DFT results

According to r2SCAN, a Hf_Zr center (8-fold site) in hexagonal Zr5Ge3N (#193) (10% Hf doping) has a density of states within about 0.4 eV of the Fermi energy of 0.424 states/eV per atom.
At the HSEsol level, tetragonal Ir8Pt (#139) shows a density of states within about 0.4 eV of the Fermi energy of 0.770 states/eV per atom.